First-principles data

* gas-phase dissociative ionization e⁻ + Cu(nacnac)(CO) → Cu(CO)⁺ + nacnac + 2 e⁻, nacnac: N,N'-dimethyl-2,4-pentanediiminato: PBE0-D3(BJ)//ωB97X-D3(BJ) (remark: not checked against measurements) 0 K thermochemical threshold energy 11.05 eV
* gas-phase dissociative ionization e⁻ + 4-MeOC6H4NH2 → C7H8NO (SMILES COc1ccc([NH])cc1) + H⁺ + 2 e⁻, parent molecule: 4-methoxyaniline: r2SCAN-D4//ωB97X-D3(BJ) 0 K thermochemical threshold energy 17.14 eV